Q: What does r2SCAN meta-GGA give for interstitial H at the metastable form of the coincidence interface of RuAl(110) with O-terminated α-quartz SiO2(0001) (areal solute density 1/1.26 nm⁻², commensurate 10:6 surface cells, θ = 0°, ε(SiO2) = 1.1%, -1%) (remark: not checked against measurements; an idealized interface, with no sites tried inside the SiO2; the partner has distorted; the clean interface may be only metastable; may not be fully relaxed; the host has moments that may be an artifact; the interface was relaxed in a higher electronic state; the fracture surfaces are metastable; the conductor would break within itself first; the bare oxygen-rich face may have a lower form)?
A: The free-surface segregation energy from an interstitial site in bulk RuAl (negative if bound) (solute on the RuAl fracture surface) is -1.26 eV.